Co on Si's site in zinc-blende SiGe (space group F-43m) (an ordered alloy, charge 0, spin 1/2, about C3v symmetry, nucleus: Ge with 3 Si at 2.39 to 2.41 Å and 1 Co at 2.40 Å, 2.4 Å from the atom with the most spin, mean of 3 alike) was studied in r2SCAN on HSE06 geometries (remark: may be spin-contaminated; the isotropic part lacks core polarization), where its a_iso(⁷³Ge) equals 13.3 MHz and its b(⁷³Ge) (hyperfine tensor with A∥ = a + 2b) equals 5.96 MHz. Bi on Ge's site next to P on Ge's site in diamond-cubic Ge (space group Fd-3m) (at the measured lattice, charge +1, spin 1/2, about Cs symmetry, nucleus: Ge with 4 Ge at 2.43 to 2.44 Å, 3.76 Å from the atom with the most spin, mean of 2 alike) was studied in r2SCAN on HSE06 geometries (remark: this charge is never the stable one; rough, as it's sensitive to the k-mesh; the isotropic part lacks core polarization), where its a_iso(⁷³Ge) equals -11.0 MHz and its b(⁷³Ge) (hyperfine tensor with A∥ = a + 2b) equals -0.30 MHz. A defect pair of a C substitutional on O and a Ge substitutional on Zr (CO–GeZr) in monoclinic zirconia (space group P21/c) (charge +1, spin 1/2, on the O site with 4 Zr at a mean 2.21 Å, about C1 symmetry, nucleus: Ge with 3 O at 1.78 to 1.81 Å and 1 C at 1.90 Å, part of the defect, 1.9 Å from the atom with the most spin) was studied in r2SCAN on HSE06 geometries (remark: this charge is never the stable one; the isotropic part lacks core polarization), where its a_iso(⁷³Ge) equals 27.7 MHz and its b(⁷³Ge) (hyperfine tensor with A∥ = a + 2b) equals -1.39 MHz. Within HSE06, a vacancy of Ge next to a vacancy of O in alpha-quartz GeO2 (space group P3121) (charge +1, spin 1/2, about C1 symmetry, nucleus: Ge with 4 O at 1.74 to 1.77 Å, 1.77 Å from the atom with the most spin) (remark: the isotropic part lacks core polarization) is found to have an a_iso(⁷³Ge) of 26.9 MHz and a b(⁷³Ge) (hyperfine tensor with A∥ = a + 2b) of -0.63 MHz.